DFT results

Within PET-OMat-S (machine-learned potential), Al1 N1 V2 (P63/mmc) is found to have a bulk modulus of 163 GPa.
Hf4VGa3 (I4/mcm) was studied in PBEsol, where its bulk modulus equals 135 GPa.
Al6 Ir5 (Immm) was studied in PBEsol, where its bulk modulus equals 212 GPa.
Co2 Sn4 Zn1 (R-3m) was studied in MACE-MPA-0 (machine-learned potential), where its bulk modulus equals 82 GPa.
Ni1 Pt1 Si2 (Pmn21) was studied in r²SCAN, where its bulk modulus equals 183 GPa.
FeSbO4 (Cmmm) was studied in PET-OMat-S (machine-learned potential), where its bulk modulus equals 176 GPa.
MgHf5Ni6 (Immm) was studied in MACE-MPA-0 (machine-learned potential), where its bulk modulus equals 119 GPa.
Within PET-OMat-S+D3(BJ) (machine-learned potential), Mo1 S2 Te2 W1 (Pm) is found to have a bulk modulus of 68 GPa.
C3 Hf5 N3 Zr1 (Amm2) was studied in MACE-MPA-0 (machine-learned potential), where its bulk modulus equals 291 GPa.
Within PBEsol, Ag1 Al2 Cu1 Se4 (I-42m) is found to have a bulk modulus of 68 GPa.
Within rVV10, Se6 Sn2 Te1 (C2/m) is found to have a bulk modulus of 32 GPa.
In4 Rh1 Sc5 (P4/mmm) was studied in PBEsol, where its bulk modulus equals 82 GPa.
Within MACE-MPA-0+D3(BJ) (machine-learned potential), Mo1 O6 Zr2 (C2/m) is found to have a bulk modulus of 200 GPa.
Within PET-OMAD-S (machine-learned potential), Hf2 N4 Sc3 (C2/m) is found to have a bulk modulus of 181 GPa.
Within SevenNet-l3i5 (machine-learned potential), Co4 Cu1 (I4/m) is found to have a bulk modulus of 209 GPa.
Al3 As1 Ga1 Sb3 (P3m1) was studied in PBEsol, where its bulk modulus equals 55 GPa.
FeCo2Ni (P4mm) was studied in PBEsol, where its bulk modulus equals 221 GPa.
As1 Ga3 N1 Sb1 (Cm) was studied in PET-OMAD-S (machine-learned potential), where its bulk modulus equals 77 GPa.
Within HSE06, double perovskite Sr2CrNbO6 (remark: not the ground state) is found to have a bulk modulus of 182 GPa.
Within PBEsol, Ni4 P2 Sr1 (Cmmm) is found to have a bulk modulus of 89 GPa.
Al5 As1 P1 Sb3 (Imm2) was studied in PBEsol, where its bulk modulus equals 62 GPa.
MgNiP (P4/nmm) was studied in MACE-MPA-0 (machine-learned potential), where its bulk modulus equals 105 GPa.
Within PBEsol, Au3 Ga2 Pd3 (P-62m) is found to have a bulk modulus of 170 GPa.
Ag4AlGaB2S8 (C2) was studied in PET-OMAD-S (machine-learned potential), where its bulk modulus equals 83 GPa.